Computed values

formula; symmetry; system; theory; remark; maximum zone-center phonon frequency (no LO-TO splitting) [cm^-1]
K2MgTe2; Ibam; in the K2CdTe2 lattice; r2SCAN meta-GGA; without LO-TO splitting; 284
SrCu2Al9; P6/mmm; -; DFT (PBEsol); without LO-TO splitting; 434
GeTe2; P-3m1; -; r2SCAN meta-GGA; without LO-TO splitting; 163
ScIr2Ga; Fm-3m; -; DFT-LDA; without LO-TO splitting; 298